the study of a defect (r2SCAN+rVV10, against HSE06's band edges, with one trapped carrier's self-interaction removed) run on Sn5Ge3O12 in R-3, no. 148, N at the O position finished: defect formation energy at mid-gap under the most favorable growth conditions = 1.49 eV
r²SCAN run on Pa2CuAu3 in P6/mmm (remark: the magnetic order is undecided) finished: maximum local magnetic moment = 0.90 μB, saturation magnetic polarisation Js = 0.00 T, abs(P(EF)) = 6 %, energy change from FM to the most stable non-FM ordering = -6 meV per magnetic atom
HSE06 run on lithium bismuthate in Pccn, no. 56 finished: calculated band-gap energy = 1.60 eV [observed: optical gap 1.7 eV (diffuse reflectance)]
r²SCAN run on Zr2NiTe4 in P-3m1, no. 164 finished: ρ = 6.71 g/cc, signed distance to the hull of all other phases (positive above) = 56 meV per atom, cohesion energy = 4.45 eV/atom, DOS(EF) = 0.19 per eV per atom
HSE06 run on ScYBaTe4 in Pnma, no. 62 finished: calculated band-gap energy = 1.30 eV
r²SCAN run on Ta3B2C2 in P-6m2, no. 187 finished: average volume per atom = 10.2 Å³ per atom
r²SCAN run on Ru4CdPb3O14(011) slab in Pmna, no. 53 finished: specific surface energy = 1.04 J/m2
r²SCAN run on Be3GePN5 in Pna21 finished: net spin moment = 0.00 Bohr magnetons per atom
r2SCAN+U run on Mo2Ni2CuLaSr2O12 in P21, no. 4 finished: average volume per atom = 12.4 Å³ per atom
r²SCAN run on GaPd7As2 in I4/mmm, no. 139 finished: net spin moment = 0.00 Bohr magnetons per atom
r2SCAN+D4 run on PtNiLa3KTe3 in R-3m, no. 166 finished: modulus of elasticity in shear = 17 GPa, tensile modulus = 45 GPa
r2SCAN+rVV10 run on Sn2In3ScHg2S12 in C2/m, no. 12 finished: average volume per atom = 23.3 Å³ per atom
r2SCAN+rVV10 run on Sc5Ge4Se14 in C2/m finished: ρ = 4.70 g/cc, signed distance to the hull of all other phases (positive above) = 59 meV per atom, cohesion energy = 4.41 eV/atom, DOS(EF) = 0.45 per eV per atom
r²SCAN run on Hf2Zr2Hg2C3 in P-3m1 finished: formation energy per atom = -0.83 eV/atom
r²SCAN run on Ga6CoFe in Cmmm, no. 65 finished: formation energy per atom = -0.15 eV/atom
G0W0@r2SCAN run on Pb2OIF in Cmme, no. 67, atoms: as cut, against: water finished: calculated electronic energy gap Eg in the G0W0 approximation = 3.50 eV
r²SCAN run on calcium iridate in Pbam, no. 55 finished: ρ = 8.05 g/cc, signed distance to the hull of all other phases (positive above) = 112 meV per atom, cohesion energy = 5.33 eV/atom, DOS(EF) = 0.27 per eV per atom
r²SCAN run on Zr2Pb2O7 in Imma, no. 74, non-spin-polarized finished: average volume per atom = 14.0 Å³ per atom
r2SCAN+rVV10 run on AsP3S6(010) slab in P-1, no. 2, against: water finished: semilocal ionisation potential IP = E_vac − EV = 6.07 eV, CBM depth below vacuum (semi-local functional) = 3.81 eV
r²SCAN run on rock-salt zirconium carbide(100) slab in Fm-3m, no. 225 finished: WF = 4.10 eV [observed: ZrC (Fm-3m): work function 3.8 eV]
r2SCAN+U run on CuMo2O6 in P-1 finished: average volume per atom = 14.0 Å³ per atom
r2SCAN+U, scaled to measurement run on Ca4Ta2O9 in P21/c, ion: Mn2+ finished: r2SCAN+U-derived photon energy of Mn(II) emission = 1.84 eV
r2SCAN+rVV10 run on half-Heusler SnPtHf finished: ρ = 12.96 g/cc, signed distance to the hull of all other phases (positive above) = -218 meV per atom, cohesion energy = 6.50 eV/atom
r²SCAN run on Pt8Na2P(051) slab in Amm2, no. 38 finished: specific surface energy = 1.38 J/m2
HSE06 run on Pa2Ba2O7 in Fd-3m, no. 227 finished: calculated lowest direct bandgap = 2.72 eV
r²SCAN run on AgTlSi2O6 in C2/c, no. 15 finished: formation energy per atom = -1.99 eV/atom
r²SCAN run on Sc8Ti7N14 in R-3m finished: average volume per atom = 10.7 Å³ per atom
r²SCAN run on NaLa12Sn2VO24 in P1 finished: ρ = 5.70 g/cc, signed distance to the hull of all other phases (positive above) = 110 meV per atom, cohesion energy = 6.42 eV/atom
r²SCAN run on Os2W12Nb2Ta2Hf(001) slab in Cmmm, no. 65 finished: specific surface energy = 3.16 J/m2
r2SCAN+rVV10 run on Ti2CBi in C2/m, no. 12 finished: formation energy per atom = -0.67 eV/atom
r²SCAN run on BiAs3O6 in P212121 finished: bulk modulus B = 22 GPa
r²SCAN run on Sn15TcGe8Si7Te in P1, no. 1 finished: formation energy per atom = 0.18 eV/atom